Calculated properties

TiTcNiAl (space group F-43m, No. 216) | HSE06 hybrid DFT (remark: doubtful: it includes the strain energy of another functional's geometry) | formation energy per atom -0.7 eV/atom
In2Ga2PSb3 (space group P3m1), at 2 GPa | OFR2 | atomic volume 28 Å³/atom
PdIr6Sn4 (space group P3m1, No. 156) | r2SCAN meta-GGA | density of states within about 0.4 eV of the Fermi energy 0.613 states/eV per atom
wurtzite gallium monoarsenide, (11-20) biaxial strain, ε = -3% | HSE06 hybrid DFT | calculated smallest direct gap 1.124 eV | directionally averaged hole effective mass (harmonic mean) 0.190 m_e | strain energy E_s 21.79 meV atom⁻¹ | average in-plane stress (tensile positive) -5.140 GPa [measured: unstrained GaAs (F-43m): hole mass 0.5 m_e (averaged); unstrained GaAs (zincblende, F-43m): band gap 1.42 eV (298 K)]
Y2Pd12BiP (space group I4/mmm, No. 139) | GGA-PBEsol | atomic volume 16 Å³/atom
Hf2Si (space group I4/mcm) | HSE06 hybrid DFT | formation energy per atom -0.8 eV/atom [measured: formation enthalpy -190 kJ/mol, or -0.65 eV/atom (298 K)]
ordered ScAs0.75P0.25 (space group Pm-3m, No. 221) | GGA-PBEsol | modulus of rigidity (Hill average) 59.31 GPa | E_Hill 147.3 GPa | elastic stiffness constant C11 219.0 GPa | elastic stiffness constant C12 33.47 GPa | elastic stiffness constant C44 43.62 GPa | ν_VRH 0.242
LiMgPtPb (space group F-43m, No. 216) | LDA+SOC | density of states within about 0.2 eV of the Fermi energy 0.273 states/eV per atom
Mg3Pd4Ga2 (space group P-3m1, No. 164) | HSE06 hybrid DFT (remark: doubtful: it includes the strain energy of another functional's geometry) | formation energy per atom -0.8 eV/atom
TiCr5Ga2 (space group P-4m2, No. 115) | r2SCAN meta-GGA | formation energy per atom 0.1 eV/atom
HfFeAl5 (space group P4/mmm), -2.4% biaxial strain in the (110) plane | MACE-MPA-0 (machine-learned potential) | strain energy E_s 16.95 meV atom⁻¹ | average in-plane stress (tensile positive) -7.337 GPa
L12 PtNi3, +2% biaxial strain parallel to (111), zero out-of-plane strain | PBEsol+SOC | density of states within about 0.2 eV of the Fermi energy 1.707 states/eV per atom | largest local magnetic moment (spin contribution) 0.670 μ_B | largest single-atom μ_orb (magnitude) 0.110 μ_B